DFT results

## Cu3FeS4 (I-42m)
r2SCAN results
D_calc: 4.41 g cm⁻³
energy relative to competing phases: 5 meV atom⁻¹
cohesion energy: 3.93 eV/atom
total density of states (TDOS) at EF: 0.47 per eV per atom
measured: Cu3FeS4 (idaite): density = 4.2 g/cm³ (specific gravity)

## Mn2Pt5Al (Pbam)
r2SCAN results
remark: the magnetic order is undecided
maximum local magnetic moment: 4.07 μB
magnetization: 0.00 T
magnitude of the spin polarisation P at the Fermi energy: 0.00 %
magnetic energy difference ΔE = E_other − EFM (lowest-energy other order): -5 meV per magnetic atom

## Ti12AlSi3C8 (P63/mmc)
r2SCAN results
incompressibility: 186 GPa

## Ho3GaO6 (Cmc21)
HSE06 results
remark: 4f moments left out
net magnetic moment μ: 0.0 μB/atom

## TlPt2Se3 (P-3m1)
r2SCAN+rVV10 results
D_calc: 9.95 g cm⁻³
energy relative to competing phases: -63 meV atom⁻¹
cohesion energy: 4.25 eV/atom

## Ti3Zn3O (Fd-3m), (211) surface
PBEsol results
surface energy σ: 1.9 J/m²

## NbGeSb (P4/nmm)
r2SCAN results
heat of formation: -0.4 eV/atom

## SrMnSbF (P4/nmm), elements: metals
r2SCAN results
lowest E_f (antisite pair): 5.10 eV

## LuMg2Cr3S8 (R-3m), (01-12) surface
RPBE results
energy of hydrogen adsorption with the revised Perdew–Burke–Ernzerhof (RPBE) functional: 0.24 eV

## BaSrInNbO6(110) surface (F-43m)
r2SCAN results
surface energy σ: 1.4 J/m²

## AgIrS2 (R-3m)
r2SCAN+rVV10 results
net magnetic moment μ: 0.0 μB/atom

## PtAu (R-3m)
r2SCAN results
net magnetic moment μ: 0.0 μB/atom

## HfPd2(110) surface (I4/mmm)
r2SCAN results
remark: on (110), with the saddle 0.78 eV below the gas
energy barrier for dissociating gaseous H2O on the surface (r²SCAN): 0.00 eV

## spinel ZnFe2O4(100) surface (Fd-3m)
RPBE results
H2O adsorption energy (RPBE): -0.55 eV
NH3 adsorption energy (RPBE): -0.63 eV
DFT-RPBE adsorption energy of H2O relative to that of NH3: 0.08 eV

## Nb4BeC2(130) surface (Cmcm)
r2SCAN results
remark: on (130), N next to Nb, H to Be and Nb
EFS(NH3 dissociation, adjacent fragments, r²SCAN): -2.54 eV

## wurtzite AlN (P63mc)
HSE06 results
net magnetic moment μ: 0.0 μB/atom